Simulation summary

a-Ga-Zn-O (cation ratio Ga:Zn = 1:2), O atom (neighbours Ga at 1.84 Å (which has 4 O), Zn at 2.05 Å (4 O), Zn at 2.05 Å (4 O), Zn at 2.09 Å (4 O)), pristine structure from quench run 5, 1 eV line broadening, absolute energy scale set by the measured peak of ZnO / r²SCAN with a full core hole (remark: not checked against measurements; a learned potential made the glass) / O K-edge peak absorption cross section (single peak) 1.30 Mb
a-In-Ga-O (cation ratio In:Ga = 1:5), Ga atom (with a share of the trapped electrons; neighbours O at 1.89, 1.89 and 1.92 Å; nearest metal Ga at 2.45 Å; 2.78 Å from the defect) at interstitial H (charge -1; as a hydroxyl; nearest metals Ga at 2.3 Å, Ga at 2.8 Å, Ga at 2.8 Å, Ga at 2.8 Å and Ga at 3.2 Å) / r2SCAN meta-GGA (remark: not checked against measurements; a learned potential made the glass; the structure isn't a minimum in HSE06; metals trap two of the electrons, and in HSE06 such forms are almost never as stable as charge +1; without the cell's charged background, about 0.2 eV higher per unit of positive charge; with the core hole its sign may differ) / Ga 1s XPS binding energy shift (initial-state approximation) referenced to the mean of all Ga sites in the defect-free film -0.50 eV / initial-state contribution to the Ga 1s binding energy shift, referenced to the same atom with no defect present -0.47 eV
the reactant complex of the gas-phase abstraction Cu(P(CH3)3)Cp + Cl → Cu(P(CH2)(CH3)2)Cp + HCl, doublet / PBE0-D3(BJ)//ωB97X-D3(BJ) (remark: not checked against measurements) / enthalpy relative to the separated reactants at 298 K -236.7 kJ mol⁻¹
O-site C with added H close to the a-HfO2/a-In3GaZn2O8 interface, 6.4 Å into the a-In3GaZn2O8 from interface 2 / HISS (remark: one site in one model; includes a wider rearrangement of the stack; the passivant doesn't stay bonded at the defect; not checked against measurements) / binding energy with respect to atomic H (positive = exothermic binding), q = +6 → +6 1.78 eV / binding energy with respect to atomic H (positive = exothermic binding), q = +5 → +5 5.01 eV / binding energy of H relative to a free H atom (positive if bound), Fermi level at the VBM of amorphous In3GaZn2O8 6.20 eV / dissociation energy for release of a free H atom, EF at midgap of a-In3GaZn2O8 4.61 eV / dissociation energy for release of a free H atom, EF = E_CBM of a-In3GaZn2O8 2.51 eV
bare NiSi(010), in the setting Pnma, whose b is the shortest axis, Nb atom (in Cl3Nb; bonded to 3 Cl, and to 4 Si and 4 Ni of the surface) of reacted NbCl5 (split into Cl3Nb (on Ni and Si), Cl (on Si) and Cl (on Ni and Si)), coverage 0.89 per nm² / RPBE ΔSCF on r²SCAN+rVV10 geometries (remark: its lab check passed, but had no case like this; the thin slab distorts; the surface is metastable, as it has a lower form; its calibration, in a metal, may not carry over; other products may be lower; less sure for a transition metal in a compound) / Nb 3d5/2 binding energy (referenced to the Fermi level, calibrated to one measured line) 203.45 eV
cristobalite-like GeSe2 (I-42d, tetragonal), point defect Bi_Ge / HSE06 hybrid DFT (remark: spin-orbit coupling matters here, and is left out; a charge may not be stable; the host's gap may be too narrow; this method missed its lab check) / trap level Et − Ev (+/0) 0.78 eV / trap depth Ec − Et (+/0) 1.66 eV / trap level Et − Ev (0/-) 0.91 eV / trap depth Ec − Et (0/-) 1.54 eV
zinc-blende ZnS (F-43m, cubic), point defect S_Zn, charge +1, Cs but nearly C2v symmetry, local vibrational mode: the 2nd highest of 3, an asymmetric S-S-S stretch / r2SCAN meta-GGA (remark: may lie within the host's longitudinal optical band) / tilt of the defect S atom's oscillation direction away from ⟨110⟩ 2 °
reaction Al(C2H5)* → Al* + C2H5* on Al/Cu-terminated θ-CuAl2(101) / r²SCAN+rVV10//rev-vdW-DF2 (remark: the same calculation in rev-vdW-DF2 missed its lab check) / activation barrier relative to the adsorbed reactant 0.78 eV
a Ge dangling bond (backed by two O and one Ge) with B in place of the Ge near the interface of GeO2 on Ge(001) (model 2), 1.2 Å into the amorphous GeO2 from interface 1 / TASK (remark: one site in one model; one charge is only metastable; a nearby site is lower; a lower state of another sort isn't counted; the same calculation in HSE06 missed its lab check) / defect level (+2/+1) above EV of germanium -0.54 eV / defect level (+2/0) above EV of germanium -1.00 eV / defect level (+1/0) above EV of germanium -1.46 eV
rhombohedral BaTiO3 (R3m), Cu on Ti's site / r2SCAN meta-GGA (remark: this charge state isn't settled) / net atomic charge of Cu from Bader analysis, defect charge state +1 1.48 e
amorphous Ga-Zn oxide (Ga:Zn = 1:5), Zn atom (bonded to 4 O; 3.22 Å from the defect) at an O vacancy holding one H (charge -1; as H on metal; the missing O was bonded to 4 Zn; nearest metals Zn at 1.6 Å, Zn at 1.8 Å, Zn at 1.8 Å, Zn at 2.5 Å and Zn at 3.4 Å) / r2SCAN meta-GGA (remark: not checked against measurements; a learned potential made the glass; metals trap two of the electrons, and in HSE06 such forms are almost never as stable as charge +1; without the cell's charged background, about 0.2 eV higher per unit of positive charge; with the core hole its sign may differ) / Zn 1s XPS binding energy shift (initial-state approximation) referenced to the mean of all Zn sites in the defect-free film -0.09 eV / initial-state contribution to the Zn 1s binding energy shift, referenced to the same atom with no defect present -0.08 eV
amorphous HfO2 film on amorphous In2O3, O atom (bonded to 2 In at 2.06 to 2.32 Å and 1 Hf at 2.21 Å; 2.3 Å from the defect's centre; 1.2 Å into the amorphous In2O3 from the interface) at an O vacancy with 2 N in place of 2 O beside it (charge +2; 0.6 Å into the amorphous In2O3 from the interface) in a stack / r²SCAN ΔSCF on HSE06 geometries (remark: atoms' shifts narrowly missed their lab check; one small model of the interface; includes a wider rearrangement of the stack) / EB(O 1s, with defect) − EB(O 1s, same atom without defect) -0.08 eV
tetragonal SrTiO3, point defect Ir_Ti, charge 0, spin 1/2, about C1 symmetry, nucleus: O with 2 Ti at 1.89 to 2.03 Å and 2 Sr at 2.67 to 2.69 Å, 4.26 Å from the atom with the most spin / DD-PBE0 on HSE06 geometries (remark: some of the distortion may be the host's own) / ¹⁷O Fermi contact term -1.11 MHz / ¹⁷O anisotropic hfi parameter (A∥ − a)/2 -1.40 MHz / ¹⁷O quadrupole coupling constant -0.94 MHz / Voronoi atomic spin population ρ 0.008 electrons
bare AlN(10-10), surface N atom (bonded to 3 Al, and to Si of the adsorbate; level with the adsorbate-free surface's top heavy atom; one of 2 alike) beside reacted Si2H6 (split into H4Si2 (on N) and 2 × H (on Al)), coverage 1.08 per nm² / r²SCAN+rVV10 (remark: other products may be lower) / min. N-Al bond distance 1.90 Å / maximum N–Al bond length 1.98 Å / length of the N-Si bond to the adsorbed species 1.73 Å
reaction Ru(acac)2(CO)2* + O* → Ru(acac)(CO)2* + CH3C(O)2CHC(CH3)O* on Ru(0001), acac: acetylacetonate / harmonic transition-state theory on RPBE//rev-vdW-DF2 (remark: a ligand is bound by another atom than usual; only an estimate, as no saddle converged) / base-10 logarithm of the per-site reverse rate constant in s⁻¹ at 300 °C and unit coverages 8.4
WC (P-6m2), WC-type structure, in tension along [0001], other stresses relaxed / DFT (PBEsol) (remark: the same calculation in r2SCAN missed its lab check; in r2SCAN an instability sets in before the peak) / ideal tensile strength (first maximum of the true stress) 109.5 GPa